compound, space group, system, method, result
PtNi2Te3SeS2, P1, -, r2SCAN+rVV10, E_form -0.33 eV atom⁻¹
δ-Pd2Al3, -, "Al-site Cu (Cu_Al) (11-fold site), doped with 16.7% copper", mBEEF, DOS near EF (about ±0.4 eV) 0.341 states/eV per atom
La2NiCuGe2, P-6m2, -, SevenNet-l3i5 (machine-learned potential), bulk modulus 80 GPa
MgCdSe2(11-20) surface, R-3m, 3.9-Å-thick slab, HSEsol, calculated lowest direct bandgap 2.112 eV